In2GaAl3P6 [P-4m2], -3% biaxial strain in the (110) plane | PET-OMat-S (machine-learned potential) | ΔE vs. the undeformed cell 14.80 meV/atom | avg. in-plane stress (+ = tension) -3.645 GPa